Simulation summary

crystal	space group	case	observed	functional	remark	hole conductivity effective mass (directional harmonic mean) [m_0]
orthorhombic BeCd2PbSe4	Pmm2, #25	-	-	LDA	-	0.409
PbZrO2Se	P4/mmm	-	-	r²SCAN	-	0.189
PbSi4C7	P-6	-	-	PBE+D3	doubtful: the gap is so narrow that the bands may be inverted	0.106
TlCl	Cmcm	-	TlCl (CsCl structure, Pm-3m): hole mass 0.58 m_e (along parallel, polaron mass, X point)	GGA-PBE	-	0.461
SiWO5	I4mm	at 3 GPa	-	GGA-PBE	doubtful	1.382
rhombohedral PZT 50/50 (Pb2ZrTiO6)	R3m, #160	-	-	r²SCAN+rVV10	-	0.655
orthorhombic tin monoxide (SnO)	Pmn21, #31	-2% biaxial strain in the (010) plane	-	LAK	-	0.897
tetragonal TiGeO4	P-421m, #113	on the lattice of SnGeO4	-	r²SCAN	-	1.728